Simulation summary

Task: estimate the PBEsol result for ZrMoSi (Pnma) (+1% (100) biaxial strain).
Answer: average DOS within approximately ±0.4 eV of the Fermi level 0.481 states/eV per atom, strain-induced change in total energy 3.196 meV/atom and average in-plane stress (σxx + σyy)/2 (tensile > 0) 3.136 GPa